DFT results

compound; space group; system; functional; result; measured
CaCu2Te2; P-3m1, no. 164; -; r2SCAN; mh* (harmonic average over directions) 0.265 mₑ; -
CsRbCaBr4; I4mm, no. 107; -; PET-MAD-S 1.6 (machine-learned potential); "G_VRH 6.65 GPa; E_Hill 17.42 GPa; elastic stiffness constant C11 35.16 GPa; elastic stiffness constant C12 5.03 GPa; elastic stiffness constant C13 6.82 GPa; elastic stiffness constant C33 29.47 GPa"; -
zinc tin diphosphide (ZnSnP2); P-4m2, no. 115; -; HSE06; calculated band gap Eg 1.34 eV; ZnSnP2 (I-42d): band gap = 1.66 eV (298 K, direct)
MgAlGaSnAs4; I-4, no. 82; at p = 1 GPa; PBEsol+D3(BJ); mean atomic volume 24.0 Å3/atom; -